First-principles data

[WC] rhombohedral Pd3NiGa4 in R3: near-Fermi-level density of states (DOS, window half-width ≈ 0.4 eV) = 0.320 states/eV per atom
[DFT-r2SCAN] MnAu14Ge in Amm2, neutral Mn-on-Au antisite (site 6 of 7), 32-atom cell: near-Fermi-level density of states (DOS, window half-width ≈ 0.4 eV) = 0.337 states/eV per atom, degree of spin polarisation around E_F = -4.15 %, net spin magnetic moment per cell = 12.86 μB, highest spin moment of any atom = 4.443 μB
[DFT-r2SCAN] orthorhombic Ti2Ru3RhAl2 in Pmm2, nickel substituting for ruthenium (NiRu) (next to 2 Al, 2 Rh, 4 Ru and 6 Ti), sublattice concentration 1/12: near-Fermi-level density of states (DOS, window half-width ≈ 0.4 eV) = 0.282 states/eV per atom
[GFN1-xTB (tight binding)] tetragonal Ge6Si3C in I-4m2, boron substituting for carbon (BC), sublattice concentration 1/5: near-Fermi-level density of states (DOS, window half-width ≈ 0.4 eV) = 0.123 states/eV per atom
[HSEsol] hexagonal MoNi3 in P6_3/mmc, neutral molybdenum vacancy defect (VMo), supercell of 24 atoms: near-Fermi-level density of states (DOS, window half-width ≈ 0.4 eV) = 0.441 states/eV per atom
[DFT-HSE06] trigonal Ca3Cu2Mn2Sb4 in P-3m1: near-Fermi-level density of states (DOS, window half-width ≈ 0.4 eV) = 0.067 states/eV per atom, highest spin moment of any atom = 4.373 μB
[DFT-HSE06] tetragonal Ca2Ru2BC in P4mm: near-Fermi-level density of states (DOS, window half-width ≈ 0.4 eV) = 0.339 states/eV per atom, Voigt–Reuss–Hill shear modulus = 42.40 GPa, VRH-averaged elastic modulus E = 103.9 GPa, enthalpy of mixing ΔH_mix from the P4/nmm end members CaRuB and CaRuC = -15.77 meV per atom, aggregate compressional wave velocity V_P = 5.375 km/s, S-wave velocity of the polycrystalline material = 3.200 km/s
[DFT-r2SCAN] tetragonal Hf5W4 in I4/mmm: near-Fermi-level density of states (DOS, window half-width ≈ 0.4 eV) = 1.062 states/eV per atom
[DFT-PBEsol] tetragonal YAu2Si2 in I4/mmm, neutral interstitial gold (Au_i), supercell of 25 atoms: near-Fermi-level density of states (DOS, window half-width ≈ 0.4 eV) = 0.277 states/eV per atom
[DFT-r2SCAN] CuTeSe in P213, P substituting for Se, 25% P: near-Fermi-level density of states (DOS, window half-width ≈ 0.4 eV) = 0.615 states/eV per atom
[optB88-vdW] triclinic Y6Sb2As3Te in P-1: near-Fermi-level density of states (DOS, window half-width ≈ 0.4 eV) = 0.221 states/eV per atom
[DFT (LDA)] trigonal ZrPtSe2Te2 in P3m1, arsenic substituting for selenium (AsSe) (next to 3 Zr), sublattice concentration 1/8: near-Fermi-level density of states (DOS, window half-width ≈ 0.4 eV) = 0.237 states/eV per atom
[MGGAC] tetragonal YbRu2Ge2 in I4/mmm, silver substituting for ruthenium (AgRu), sublattice concentration 1/10: near-Fermi-level density of states (DOS, window half-width ≈ 0.4 eV) = 0.474 states/eV per atom
[DFT-PBEsol] Mg4Au2Zn in R-3m, Al substituting for Zn, 1 in 7: near-Fermi-level density of states (DOS, window half-width ≈ 0.4 eV) = 0.292 states/eV per atom
[DFT-PBEsol] hexagonal LaRh6Ge3As in P-6m2, lead substituting for germanium (PbGe), sublattice concentration 1/9: near-Fermi-level density of states (DOS, window half-width ≈ 0.4 eV) = 0.406 states/eV per atom
[r2SCAN+D3(BJ)] monoclinic NbTi2Mo2S10 in Cm: near-Fermi-level density of states (DOS, window half-width ≈ 0.4 eV) = 0.471 states/eV per atom
[HSEsol] Co6Hf2ZrSi6 in C2/m, Pt substituting for Co (site 2 of 2), 1 in 12: near-Fermi-level density of states (DOS, window half-width ≈ 0.4 eV) = 0.300 states/eV per atom
[DFT (LDA)] rhombohedral Ti5C3P2 in R-3m: near-Fermi-level density of states (DOS, window half-width ≈ 0.4 eV) = 0.433 states/eV per atom
[DFT-r2SCAN] PtV2S6, tin substituting for vanadium (Sn_V) in a sheet, sublattice concentration 1/6: near-Fermi-level density of states (DOS, window half-width ≈ 0.4 eV) = 0.263 states/eV per atom
[DFT-PBEsol] W2Ru5Cu in Amm2: near-Fermi-level density of states (DOS, window half-width ≈ 0.4 eV) = 0.759 states/eV per atom
[rev-vdW-DF2] monoclinic Ta3Nb8 in C2/m, neutral niobium vacancy defect (VNb) (next to 7 Nb and 1 Ta), supercell of 33 atoms: near-Fermi-level density of states (DOS, window half-width ≈ 0.4 eV) = 1.342 states/eV per atom
[DFT-PBEsol] monoclinic Y6Zn5Sn in C2/m: near-Fermi-level density of states (DOS, window half-width ≈ 0.4 eV) = 0.770 states/eV per atom
[rev-vdW-DF2] 1T-TiSe2 in P-3m1: near-Fermi-level density of states (DOS, window half-width ≈ 0.4 eV) = 0.372 states/eV per atom
[DFT-HSE06] tetragonal Ca2Au4AgGa3 in P-4m2, aluminum substituting for gallium (AlGa) (8-fold site), Al doping level: 16.7%: near-Fermi-level density of states (DOS, window half-width ≈ 0.4 eV) = 0.361 states/eV per atom